DFT results

When In2Au2CaSr (P-3m1) is calculated with DFT (PBEsol), the electronic density of states near the Fermi level (within about 0.2 eV) is 0.548 states/eV per atom.
We ran DFT (PBEsol) on FeSe2I (C2/m) and found that its mean atomic volume is 22 A^3/atom.
When CuRu9Fe2 (P4/mmm) (lattice fixed to that of Fe2Ni9Cu) is calculated with DFT-LDA, the electronic density of states near the Fermi level (within about 0.4 eV) is 0.893 states/eV per atom.
We ran PET-MAD-S 1.6 (machine-learned potential) on Na5HCl4 (I4/mmm) and found that its mean atomic volume is 21 A^3/atom.